DFT results

formula & symmetry & case & functional & result \\
\hline
Fe$_{2}$Ni & Cmcm, #63 & - & GGA-PBEsol & DOS within ~0.2 eV of E$_{F}$ 0.894 states/eV per atom; electron spin polarization in an energy window around E$_{F}$ -15.02 %; largest on-site spin moment 2.444 μ_B; magneto-crystalline anisotropy energy per atom (positive values indicate an easy axis) 0.010 meV atom⁻¹; K$_{u}$ 0.144 MJ/m³; orbital moment m$_{orb}$ of the most strongly magnetic element 0.047 μ_B \\
Pd$_{7}$Al & P-1, #2 & - & HISS & calculated electronic band gap 0.00 eV \\
Mo$_{3}$Al & Fm-3m, #225 & - & EAM (force field) & longitudinal sound speed in the polycrystalline material 5.818 km/s; S-wave velocity of the polycrystalline material 3.057 km/s; Debye temperature Θ$_{D}$ from the average sound velocity 401.8 K \\
La2Zr2O7 & C2/m & -1.5% biaxial strain in the (001) plane & GGA-PBEsol & strain energy per atom 4.196 meV atom⁻¹; avg. in-plane stress (+ = tension) -2.408 GPa \\